DFT results

Formula  Case  Functional  Remark  Result
monolayer Ga$_2$Se$_3$ in the α-In$_2$Se$_3$ structure  at +2% biaxial strain, in a form that is polar, but stacked as AbBaC, on the polar form's lattice  PBEsol  not checked against measurements  total energy referenced to the polar state 6.99 meV per 5-atom cell
monolayer In$_2$S$_3$ in the α-In$_2$Se$_3$ structure  at +1% biaxial strain, in a form with sixfold metals and the middle anion moved towards a lower metal, on the polar form's lattice  LDA  not checked against measurements  total energy referenced to the polar state -20.42 meV per 5-atom cell
two-dimensional α-type In$_2$Se$_3$ monolayer  at +1% biaxial strain, in a form with sixfold metals and the middle anion moved towards a lower metal, on the polar form's lattice  LDA  not checked against measurements  total energy referenced to the polar state 8.89 meV per 5-atom cell
monolayer Ga$_2$S$_3$ in the α-In$_2$Se$_3$ structure  lowest form kept from a search in a 2×1 cell, on the polar form's lattice, space group C2  r²SCAN+rVV10  not checked against measurements; only roughly relaxed, and may have returned to the polar or another known form  total energy referenced to the polar state 94.00 meV per 5-atom cell; magnitude of the electrostatic potential step across it 0.000 V; geometric thickness (between the outermost planes of atomic centers) 6.11 Å